First-principles data

Crystal; Symmetry; System; Method; Remark; Result; observed
ScAlN2; C2/m; P substituting for N (site 1 of 4), 1 in 16; r2SCAN meta-GGA; -; "computed largest spacing between adjacent energy levels near the Fermi level 0.981 eV; computed highest occupied to lowest unoccupied eigenvalue gap 0.981 eV"; -
PtCoFe; P-6m2; -; PBEsol+DMFT; -; "largest local d moment surviving at long times in the paramagnet 2.495 Bohr magnetons; largest instantaneous d-electron local moment 2.757 Bohr magnetons"; -
PbTe2; Pa-3; -; r2SCAN+rVV10+SOC; -; computed highest occupied to lowest unoccupied eigenvalue gap 0.000 eV; -
WRuO5; Amm2; -; PET-MAD-S 1.6 (machine-learned potential); -; minimum optical phonon frequency ω_min at the Γ point (imaginary modes negative) 75.14 cm-1; -
Bi3Te2Se2; C2/m; -; GGA-PBEsol; -; volume 32 Å^3/atom; -
Zn4Rh2Mg3(001); C2/m; 7.7 Å thick layer; v2-sregTM; -; work function 3.3 eV; -
HgTeCl; P-1; sheet, 4 layers; rVV10; -; electron band mass 0.14 m_0; -
Y2CuGeBi; P63/mmc; neutral point defect V_Y, 30-atom host supercell; r2SCAN meta-GGA; -; "avg. 1NN radial relaxation around the defect (+ outward, − inward) -0.096 angstrom; maximum atomic displacement in the host lattice 0.194 angstrom"; -
MoTe2; -; point defect Al_Mo in a sheet, 11.1% Al-doped; r2SCAN meta-GGA; doubtful: the moment doesn't fit the electron count, so bands are partly filled on this k-mesh; "net spin magnetization integrated over the cell 2.054 Bohr magnetons; largest atomic spin magnetic moment 0.286 Bohr magnetons"; -
KGdTe2; R-3m; neutral Gd vacancy, 28-atom cell; GGA-PBEsol; doubtful; "net spin magnetization integrated over the cell 39.49 Bohr magnetons; largest atomic spin magnetic moment 6.948 Bohr magnetons"; -
SnW2TaS8; P3m1; neutral point defect V_W (site 1 of 2), 36-atom host supercell; rVV10; -; near-Fermi-level density of states (DOS, window half-width ≈ 0.4 eV) 0.272 states/eV per atom; -
GaAl3Mg10Ca2; C2; -; HSE06 hybrid DFT; -; ΔH_f -0.1 eV atom⁻¹; -
FeMnSi2; P4/mmm; -; SCAN+rVV10; doubtful: a missing or small moment may come from starting with too little spin, or none; near-Fermi-level density of states (DOS, window half-width ≈ 0.4 eV) 0.707 states/eV per atom; -
PdCo2(10-10); P-62m; 3.9 Å thick layer; HSEsol; doubtful: it includes the strain energy of another functional's geometry; surface energy per unit area 1.8 J/m^2; -
Ni4Sc5Mg(110); P4/mmm; 4.5 Å thick layer; GGA-PBEsol; -; near-Fermi-level density of states (DOS, window half-width ≈ 0.2 eV) 0.887 states/eV per atom; -
heazlewoodite-type Ni3Se2; -; -; HSE06 hybrid DFT; doubtful: it includes the strain energy of another functional's geometry; ΔH_f -0.3 eV atom⁻¹; formation enthalpy = -179.5 kJ/mol (298.15 K, direct reaction calorimetry)
SnRh2(001); Pnma; 16.0 Å thick layer; HSE06 hybrid DFT; -; computed band-gap energy 0.0 eV; -
Hf2Ti3N4; P-3m1; P substituting for N (site 2 of 2), 1 in 16; OFR2; -; near-Fermi-level density of states (DOS, window half-width ≈ 0.4 eV) 0.445 states/eV per atom; -
SnSr4P(101); P4/mmm; 17.4 Å thick layer; r2SCAN meta-GGA; -; work function 2.0 eV; -
In2Rh3Mg; P-3m1; -; r2SCAN+SOC; -; volume 16 Å^3/atom; -
cubic Hf3N4; I-43d; Ir substituting for Hf, 1 in 12; r2SCAN meta-GGA; -; "cell parameter a 6.738 angstrom; average of the 8 shortest interatomic distances from the doping site 2.310 angstrom; per-atom volume change ΔV/V_0 1.377 %"; -
W4TaN5; Cm; neutral point defect O_i, 30-atom host supercell; r2SCAN meta-GGA; -; near-Fermi-level density of states (DOS, window half-width ≈ 0.4 eV) 0.365 states/eV per atom; -
AlZnZr2; -; (010) surface slab, thickness: approx. 8 Å, indexing: ordered cell, substitution: Ga for outermost Al; HSE06 hybrid DFT; -; near-Fermi-level density of states (DOS, window half-width ≈ 0.2 eV) 0.804 states/eV per atom; -
SnCa2S3O; Pmc21; -; GAM; -; electron band mass 0.35 m_0; -
PtCa2As2; -; (001) surface slab, film thickness ~10 Å, plane indexed on the ordered lattice; SG4; -; near-Fermi-level density of states (DOS, window half-width ≈ 0.2 eV) 0.577 states/eV per atom; -
La4CSe3; P2/c; -; GGA-PBEsol; -; K_0 79 GPa; -
Ruddlesden-Popper SnBa2O4; -; point defect Pb_Sn, substituted fraction x = 1/5; r2SCAN+rVV10; -; substitution energy E_sub 2.9 eV; -
GaIn7P6As2; Pm; neutral point defect In_P (site 4 of 6), vs. pure elements, 32 atoms/cell; optB86b-vdW; doubtful: it includes the strain energy of another functional's geometry; ΔE_f 2.1 eV; -
AlCsTe2; C2; point defect Sb_Te (4-fold site), substituted fraction x = 1/16; r2SCAN meta-GGA; doubtful: it includes the strain energy of another functional's geometry; substitution energy E_sub 1.8 eV; -
InAl4P4As; Imm2; neutral P vacancy (site 2 of 4), 30-atom cell, from the pure elements; DFT-LDA; doubtful: it includes the strain energy of another functional's geometry; ΔE_f 4.4 eV; -
Au3Cu7; C2/m; (100) surface, 6.6 Å film; HSEsol; doubtful; work function 4.7 eV; -
CoIr; Pnma; -; HISS; -; computed band-gap energy 0.0 eV; -